DFT results

- tetragonal TaWMo$_{10}$ [I4/mmm, tetragonal]: optB88-vdW (remark: doubtful: it includes the strain energy of another functional's geometry) mixing enthalpy with respect to P4/mmm WMo$_{5}$ and P4/mmm TaMo$_{5}$ -3.054 meV/atom